Computed values

[DFT-PBEsol] K2PdO2 (space group Cmc21), neutral Li interstitial, 30-atom cell (remark: doubtful): total spin magnetic moment of the cell = 0.216 μB, largest on-site spin moment = 0.288 μB
[hybrid DFT (HSE06)] V12AuGa3 (space group Pmmm, #47), neutral Ga vacancy defect (Va_Ga) (site 2 of 2), supercell size: 32 atoms: electronic DOS in a window of about ±0.4 eV centered on the Fermi energy = 0.820 states/eV per atom
[hybrid DFT (HSE06)] AuSnSb2 (1 0 0) (space group Cmmm, #65), 11.8-Å-thick slab: calculated energy band gap = 0.00 eV
[HSEsol] HfZrVS6, substitutional Ta on the vanadium site (Ta_V) in a sheet, on 1 of 4 sublattice sites: calculated largest spacing between adjacent energy levels near the Fermi level = 0.287 eV, calculated energy gap between occupied and unoccupied states = 0.000 eV, total spin magnetic moment of the cell = 4 μB, largest on-site spin moment = 1.357 μB
[r2SCAN+D3(BJ)-ATM] titanite-type CaGe2O5 (space group C2/c), Au substituting for Ge (4-fold site), 1 in 8 (remark: doubtful): calculated largest spacing between adjacent energy levels near the Fermi level = 1.253 eV
[MS-PBEl] Pd5SnTeSe (space group Cmmm, #65) (remark: doubtful: it includes the strain energy of another functional's geometry): mixing enthalpy with respect to I4/mmm Pd5SnTe2 and I4/mmm Pd5SnSe2 = -1.290 meV atom⁻¹
[PBEsol+DMFT] BaSrMnO4 (space group I4mm, #107), substitutional Pb on the Sr site (Pb_Sr), on 1 of 4 sublattice sites: largest screened d-shell local moment in the paramagnetic phase = 2.956 μB, largest instantaneous d-shell moment m_inst = 3.157 μB
[hybrid DFT (HSE06)] MgCd5ZnTe7 (space group R3m, #160), substitutional Se on the Te site (Se_Te) (site 5 of 7), on 1 of 21 sublattice sites (remark: doubtful: it includes the strain energy of another functional's geometry): ΔE_sub = -0.40 eV